Simulation summary

Crystal, Symmetry, Theory, Elastic Debye temperature [K]
GaCuLaMg, #216, DFT-PBEsol, 263.6